First-principles data

| formula | symmetry | case | functional | calculated smallest direct gap [eV] | observed |
|---|---|---|---|---|---|
| Sc2In2Se5S | Cm, monoclinic | - | r2SCAN0 | 2.388 | - |
| Cs2Na2STe | P4mm | - | DD-RSH-CAM | 3.689 | - |
| Cu2ZnGeTe4 | I-42m | - | DFT-HSE06 | 0.567 | - |
| B2NP | P-4m2 | at 4 GPa | DFT-HSE06 | 1.273 | - |
| hafnium oxide (HfO2) | C2/m, monoclinic | with the lattice vectors of TiO2 | DFT-HSE06 | 6.441 | unstrained HfO2 (phase not stated): smallest direct gap 5.9 eV |
| BSi2As | I-42d, tetragonal | biaxial ε_∥ = +0.75%, (001) plane | DFT-r2SCAN | 0.264 | - |
| KTlI2 | R3m | - | DFT-r2SCAN | 3.317 | - |
| SbSBr | C2/m, monoclinic | - | HSE06+D3 | 2.329 | SbSBr (Pnma): optical gap 2.22 eV (optical absorption) |
| AgGaSe2O8 | C2/m, monoclinic | (001) plane strained biaxially by -3%, remaining dimensions unchanged | DFT-HSE06 | 3.441 | - |
| InAl2N3 | Imm2 | -0.5% biaxial strain in the (010) plane | HSEsol | 2.965 | - |
| Si3GeC6 | Cm | -0.75% biaxial strain in the (100) plane | RS-DDH | 1.826 | - |
| sodium magnesium aluminum selenide (NaMg2AlSe4) | I-42m, tetragonal | - | HSE12s | 3.642 | - |
| ordered Mg0.5Hg0.5O | R-3m, rhombohedral | ε_[0001] = +1.2%, uniaxial | DFT-HSE06 | 3.642 | - |
| Si2STeSe2 | Cm, monoclinic | - | DD-RSH-CAM | 3.050 | - |
| Cd2SnGeP4 | I-4, tetragonal | - | DFT-PBEsol | 0.592 | - |
| Sr4As2O | I4mm, tetragonal | - | DFT-HSE06 | 1.891 | - |